DFT results

1. LaSbFe2O6 (R32): DFT (PBE) (remark: doubtful: it includes the strain energy of another functional's geometry) heat of formation -1.83 eV atom⁻¹
2. GaNbS2Se2 (Pm): DFT-LDA (remark: doubtful: it includes the strain energy of another functional's geometry) heat of formation -0.67 eV atom⁻¹
3. Zr2S3Se (P3m1, no. 156): rev-vdW-DF2 heat of formation -1.62 eV atom⁻¹
4. NiPtV (Imm2, no. 44): MACE-MPA-0 (machine-learned potential) heat of formation -0.43 eV atom⁻¹
5. Nb3MoCN3 (Pmm2): DFT (PBE) heat of formation -0.72 eV atom⁻¹
6. InSc2YN4 (P2/m, no. 10): PET-MAD-S 1.6 (machine-learned potential) heat of formation -1.57 eV atom⁻¹
7. indium(I) sulfide (Pn-3m, no. 224): DFT (PBEsol) heat of formation 0.47 eV atom⁻¹
8. Ta2MoSi6 (C222): DFT (PBE) heat of formation -0.45 eV atom⁻¹
9. Ti3WO8 (C2/m, no. 12): DFT (r2SCAN) heat of formation -3.01 eV atom⁻¹
10. MgCuSe2 (P4mm): DFT-LDA (remark: doubtful: it includes the strain energy of another functional's geometry) heat of formation -0.30 eV atom⁻¹
11. TiZrCa2O6 (Pmm2, no. 25): DFT (PBEsol) heat of formation -3.23 eV atom⁻¹
12. Ti3AlC2 (P63/mmc): DFT (PBE) heat of formation -0.83 eV atom⁻¹
13. CsP4F13 (I-4, no. 82): DFT (PBE) heat of formation -2.40 eV atom⁻¹
14. In2PSb (P-4m2, no. 115), P-4m2-ordered, unlike-pair fraction 50%: DFT-LDA (remark: doubtful: it includes the strain energy of another functional's geometry) heat of formation -0.08 eV atom⁻¹
15. Sc2GaAl2As5 (Imm2): DFT-LDA heat of formation -0.57 eV atom⁻¹
16. Mo3WSe8 (Imm2, no. 44): MACE-MPA-0 (machine-learned potential) (remark: doubtful: it includes the strain energy of another functional's geometry) heat of formation -0.61 eV atom⁻¹